Simulation summary

MgCu2SiTe3S (Cm) | r2SCAN and r2SCAN+rVV10 | largest Pockels coefficient 5.16 pm/V | largest n3r 133 pm/V | largest n3r over the permittivity along the field 12.4 pm/V
Bi2O5S (P1) | DFT-r2SCAN | largest Pockels coefficient 16.0 pm/V | largest n3r 191 pm/V | largest n3r over the permittivity along the field 6.90 pm/V
Mg2ZnO3 (Cmc21) | DFT-r2SCAN | largest Pockels coefficient 3.18 pm/V | largest n3r 18.5 pm/V | largest n3r over the permittivity along the field 2.53 pm/V
ordered Mg0.25Cd0.75Te (P-43m) | r2SCAN and r2SCAN+rVV10 | largest Pockels coefficient 5.28 pm/V | largest n3r 91.4 pm/V | largest n3r over the permittivity along the field 9.65 pm/V | refractive index 2.587